NaSrPbNbO6 [F-43m, no. 216] by rev-vdW-DF2 -> mean electron effective mass 0.30 electron masses
K2MnCl4Br2 [I4/mmm] by WC -> mean electron effective mass 0.66 electron masses